Compound	System	Theory	Remark	Result
crystalline SiO2 in the α-cristobalite form, (101) face, with 4.9 F atoms/nm²	ligand transfer F* + SOCl2 → Cl* + SOFCl, which hands Cl to a top Si atom (originally bonded to 3 O and 1 F), 1.63 nm² cell	rev-vdW-DF2//r²SCAN+rVV10	r2SCAN+rVV10 missed its lab check on barriers	activation barrier (from the adsorbed state) 2.24 eV; transition-state energy (relative to the separated reactants) 1.95 eV; reverse barrier (from the adsorbed products) 1.61 eV; overall barrier (largest rise from any state to a later one, desorption included) 2.24 eV
a-HfO2 (6.7 OH/nm²)	reaction C6H5S* + H2O → PhSH + OH* at a full inhibitor layer of benzenethiol (bound by PhSH + OH* → C6H5S* + H2O; 4.2 per nm²), 1.19 nm² cell	ωB97M-V//r²SCAN+rVV10	r2SCAN+rVV10 missed its lab check on layers' densities and losses; a higher saddle may lie on the way; an unconfirmed saddle; one patch of a glass that a learned potential made; the top comes before the co-reactant splits	activation barrier (from the adsorbed state) 1.38 eV; transition-state energy (relative to the separated reactants) 0.24 eV
uncovered Si0.5Ge0.5(001) growth surface with 2×1 surface symmetry	reaction SiH4(g) → SiH3* + H* (dissociative adsorption) at the two atoms of one dimer (bare Si and bare Si), 2.46 nm² cell	HSE06-D3(BJ)//r²SCAN+rVV10	r2SCAN+rVV10 missed its lab check on barriers; one random arrangement of the alloy	activation barrier (from the adsorbed state) 0.46 eV; transition-state energy (relative to the separated reactants) -0.17 eV; reverse barrier 2.08 eV; overall barrier (largest rise from any state to a later one) 0.46 eV
otherwise clean silicon (001)-(2×1) surface	reaction SiH2* → SiH* + H* (decomposition of an adsorbed fragment; the group's H moves to a surface Si atom that is two bonds from its site) bridging the two atoms of one dimer (Si and Si), 2.36 nm² cell	HSE06-D3(BJ)//r²SCAN+rVV10	r2SCAN+rVV10 missed its lab check on barriers; the path was followed in a higher electronic state	activation barrier 1.21 eV; reverse barrier 1.07 eV
bare W(110) slab	reaction CH3O3S* → CH3O2S* + O* at a full inhibitor layer of methanesulfonic acid (bound by MeSO3H → CH3SO3* + ½ H2; 6.1 per nm²), 1.48 nm² cell	optB88-vdW//r²SCAN+rVV10	r2SCAN+rVV10 missed its lab check on layers' densities and losses	activation barrier 1.14 eV
a-Al2O3 (7.2 OH/nm²)	reaction C6H4N3* + H2 → benzotriazole + H* at a full inhibitor layer of benzotriazole (bound by benzotriazole + OH* → C6H4N3* + H2O; 3.6 per nm²), 1.11 nm² cell	optB88-vdW//r²SCAN+rVV10	r2SCAN+rVV10 missed its lab check on layers' densities and losses; includes a surface proton's move; one patch of a glass that a learned potential made; other bonds change too; the slab has a lower form	activation barrier (from the adsorbed state) 1.81 eV
Ge(100)-(2×1):H, one H per surface dimer atom	reaction Ge-H* + BCl3 → Ge-BCl2* + HCl (ligand exchange on a hydrogen-ended surface), 1.28 nm² cell	ωB97M-V//r²SCAN+rVV10 with a CCSD(T) cluster correction	not checked against measurements	activation barrier (from the adsorbed state) 1.49 eV; transition-state energy (relative to the separated reactants) 1.26 eV; reverse barrier (from the adsorbed products) 1.05 eV; overall barrier (largest rise from any state to a later one, desorption included) 1.49 eV
amorphous Ga2O3	reaction Ga-O + H2O → Ga-OH + H-O of one molecule with one Ga-O bond, at one 1.84 Å bond picked as typical, with the attacked Ga bonded to 5 O, and the leaving O to 3 Ga at angles of 99° and 129° to the bond	PBE0-D3(BJ) on r²SCAN+rVV10 geometries	barely checked against measurements; a learned potential made the glass; other bonds change too; probably about 0.2 eV too low, to judge by coupled cluster on molecules; the search is unsure in glasses with a metal; includes the molecule's move from another atom, where it may react more easily; the attacked bond doesn't fully break	activation barrier (from the molecule's lowest state beside the bond) 1.88 eV
β-Si3N4(0001) with 6.0 NH2 and 6.0 NH per nm²	reaction N-H* + MgCp2 → N-Mg(C5H5)* + CpH (first ligand exchange), 1.50 nm² cell	r²SCAN+rVV10	this method missed its lab check on barriers; a higher saddle may lie on the way	activation barrier (from the adsorbed state) 1.36 eV; transition-state energy (relative to the separated reactants) 0.63 eV; reverse barrier (from the adsorbed products) 0.21 eV
clean TiN (100) facet	reaction RuCp2 → C10H9Ru* + H* (by C-H scission, on the surface's metal atoms; RuCp2 = bis(cyclopentadienyl)ruthenium) at a full inhibitor layer of 3-hexyne (bound by hexyne → C6H9* + ½ H2; 2.8 per nm²), 1.78 nm² cell	optB88-vdW//r²SCAN+rVV10	not checked against measurements; a higher saddle may lie on the way; an unconfirmed saddle; its electronic state is in doubt	activation barrier (from the adsorbed state) 2.98 eV